## HfTiV2N4 (Pmm2), +1.6% strain applied along the [001] axis
r2SCAN meta-GGA results
V/N: 9.8 Å^3/atom

## Cu5In4 (I4/mmm)
PET-MAD-S 1.6 (machine-learned potential) results
V/N: 16.4 Å^3/atom

## lithium hexachloroniobate (LiNbCl6) (R-3)
DFT (PBEsol) results
remark: without LO-TO splitting
highest optical phonon frequency at Γ: 369 cm-1

## Nb8Al (I4/mmm)
DFT-LDA results
D(E) averaged from about 0.2 eV below to about 0.2 eV above EF: 1.072 states/eV per atom

## CuAgSbO3 (Pc)
SevenNet-0+D3(BJ) (machine-learned potential) results
lowest optical-branch frequency at the BZ center (negative for an imaginary mode): 33.50 cm-1

## Nb3Cu2Al4 (C2/m)
PET-OMAD-S (machine-learned potential) results
bulk modulus B0: 140 GPa

## Ag2CdSiTe4 (I-42m)
DFT-LDA results
remark: doubtful: the gap is so narrow that the bands may be crossed or inverted
computed Eg: 0.08 eV

## CO2 (P42/mnm), at 1 GPa
vdW-DF3-opt1 results
lowest optical-branch frequency at the BZ center (negative for an imaginary mode): 121.8 cm-1